Ti2Ru2NiAl (No. 156) | r2SCAN+rVV10+SOC | D(E) averaged from about 0.4 eV below to about 0.4 eV above EF: 0.722 states/eV per atom
Cu3ZnSn2O6 (P4mm) | r2SCAN+rVV10 (remark: doubtful: two programs disagree under rev-vdW-DF2) | D(E) averaged from about 0.4 eV below to about 0.4 eV above EF: 0.337 states/eV per atom
SnHfNb2S8 (No. 10) | r2SCAN+rVV10 | D(E) averaged from about 0.4 eV below to about 0.4 eV above EF: 0.415 states/eV per atom
TaNbSn (No. 107), neutral Nb-on-Ta antisite defect, 27-atom cell | AM05 | D(E) averaged from about 0.4 eV below to about 0.4 eV above EF: 0.545 states/eV per atom
TaNi2Al5 (No. 139), Ta-site W, 1 in 5 | MN15-L | D(E) averaged from about 0.4 eV below to about 0.4 eV above EF: 0.325 states/eV per atom
ScHfMn4 (No. 216), Mn-site vanadium, 1 in 16 | r2SCAN (remark: doubtful) | D(E) averaged from about 0.4 eV below to about 0.4 eV above EF: 0.808 states/eV per atom | spin polarisation of the electronic states near the Fermi level: -1.54 % | total spin magnetic moment of the cell: 11.32 Bohr magnetons | maximum site-projected spin moment: 2.330 Bohr magnetons
Ta2WVS8 (No. 25), S-site Te (next to 1 Ta and 2 V), 1 in 16 | v2-sregTM | D(E) averaged from about 0.4 eV below to about 0.4 eV above EF: 0.393 states/eV per atom | spin polarisation of the electronic states near the Fermi level: -7.34 % | total spin magnetic moment of the cell: 3.497 Bohr magnetons | maximum site-projected spin moment: 1.134 Bohr magnetons
Ti7WCu8 (No. 38), neutral vacancy on the Ti sublattice (site 2 of 5), 32-atom cell | HSE06 | D(E) averaged from about 0.4 eV below to about 0.4 eV above EF: 0.514 states/eV per atom